AlGaP2O8 in C2 | TPSS (remark: doubtful: it includes the strain energy of another functional's geometry) | ΔHf -2.42 eV atom⁻¹
CaAlSi, (11-20)-oriented slab, slab thickness of about 10 Å, indexed in the ordered cell, Ca atoms nearest the surface replaced with Cd | DFT (PBEsol) | DOS near EF (about ±0.2 eV) 0.480 states/eV per atom
Al2TeSe in R3m, two-dimensional (2D) nanosheet, 3 monolayers | PET-OMAD-S+D3(BJ) (machine-learned potential) | cleavage energy Ecl 0.47 J m-2
NiSO in R3m, two-dimensional (2D) nanosheet, 2 monolayers | rev-vdW-DF2 (remark: doubtful) | work function 5.60 eV
TaNbN2(11-20) in P-6m2, t_film = 5.9 Å | PET-OMat-S (machine-learned potential) | γ_surf 2.18 J m-2
Hf2ZrS3Se3, neutral Zr-on-Hf antisite (next to 2 S and 4 Se) in a sheet, simulation box of 27 atoms | DFT (PBE) | valence band maximum below the vacuum level 5.81 eV
fluorite SrF2(110) in Fm-3m, t_film = 6.0 Å | DFT (PBEsol) | E_vac − E_CBM 0.86 eV
WMoGe2Si2 in Cm, neutral Ge-on-Si antisite (next to 5 Ge, 2 Mo and 3 W), 36-atom cell, chemical potentials of the pure elements | DFT (PBE) | formation enthalpy 0.56 eV
WMoN(110) in P2/m, t_film = 7.4 Å | PET-OMat-S (machine-learned potential) | γ_surf 2.19 J m-2
L12 VIr3 | DFT (PBE) (remark: doubtful: it includes the strain energy of another functional's geometry) | ΔHf -0.48 eV atom⁻¹
HfTiO4 in Pmc21, neutral O-site vacancy (next to 2 Ti), 24-atom cell, chemical potentials of the pure elements | MACE-MPA-0 (machine-learned potential) (remark: doubtful) | formation enthalpy 5.46 eV
SnSiGe2 in R3m, B substituting for Si (site 2 of 2), substitution level 1/8 | DFT (PBEsol) | substitution energy 1.12 eV
RuRhCo2 in P4/mmm, (110) surface, 3.7 Å film | MACE-MPA-0 (machine-learned potential) | γ_surf 2.31 J m-2
TiTaSi4 in C2, Sb substituting for Si (site 1 of 4), 1 in 20 | DFT (r2SCAN) | DOS near EF (about ±0.4 eV) 0.422 states/eV per atom
CdMgZn4Se6 in P3m1 | SevenNet-0 (machine-learned potential) | polycrystalline shear modulus in the Voigt-Reuss-Hill approximation 17.73 GPa | Young's modulus E in the Hill approximation 47.70 GPa | C11 74.87 GPa | C12 41.39 GPa | C13 34.24 GPa | C33 92.89 GPa
Ti5NbN6 in C2/m, neutral Nb-on-Ti antisite (site 1 of 3), 36-atom cell | DFT (r2SCAN) | DOS near EF (about ±0.4 eV) 0.409 states/eV per atom
Fe2CoNi in P4/mmm | DFT (PBEsol) | DOS near EF (about ±0.4 eV) 1.106 states/eV per atom | spin polarization P close to the Fermi level -23.94 % | polycrystalline shear modulus in the Voigt-Reuss-Hill approximation 72.96 GPa | Young's modulus E in the Hill approximation 191.5 GPa | C11 203.3 GPa | C12 123.3 GPa
Ta2V3Si in P63/mmc | DFT (PBE) | DOS near EF (about ±0.4 eV) 1.046 states/eV per atom
TiCrAlC(10-10) in P-3m1, t_film = 7.7 Å | DFT (PBE) (remark: doubtful) | γ_surf 2.75 J m-2
TaNb3O10 in Pm | DFT (PBEsol) | volume per atom 17.3 Å^3/atom
In2PAs in Pmm2, neutral In-site vacancy (site 1 of 6), simulation box of 24 atoms | DFT (PBEsol) | avg. 1NN radial relaxation around the defect (+ outward, − inward) -0.290 angstrom | maximum change in position of a host atom 0.405 angstrom
PdPtCu6 in Fm-3m | PET-OMat-S (machine-learned potential) | incompressibility 164 GPa
Si2GeSn in P3m1 | DFT (PBEsol) | volume per atom 24.1 Å^3/atom
NaLaBiI in P4/mmm, neutral I-on-Bi antisite, 32-atom cell, chemical potentials of the pure elements | MACE-MPA-0+D3(BJ) (machine-learned potential) | formation enthalpy -1.41 eV
Mn2HgS3 in Imm2 | DFT (PBE) | total magnetic moment per atom 1.67 μB per atom
SrCa in P4/mmm, neutral Sr-site vacancy, 32-atom simulation cell, Sr-rich chemical potentials | DFT (PBE) (remark: doubtful: it includes the strain energy of another functional's geometry) | formation enthalpy 1.12 eV
GaAl4P5 in Cm, Si substituting for Al (site 1 of 2), substitution level 1/12 | DFT (r2SCAN) | substitution energy 2.09 eV
W2MoSi6(001) in Immm, t_film = 14.5 Å | DFT (PBE) | γ_surf 2.69 J m-2
alpha-NaS(10-10), t_film = 11.1 Å | DFT (PBE) | mean nearest-neighbour distance 2.470 angstrom | film thickness (nucleus to nucleus) 8.848 angstrom | shortest interatomic distance 2.133 angstrom
Mg5ZnO6 in C2/m | DFT (PBE) | lattice constant a 15.66 angstrom | lattice parameter b 3.016 angstrom | c lattice constant 5.219 angstrom
Ba3CdFe2O6 in C2/m | DFT (r2SCAN) | maximum spin magnetic moment on a single atom 3.444 μ_B
KNa2Cl3 in Immm | r2SCAN+D3(BJ) | volume per atom 24.5 Å^3/atom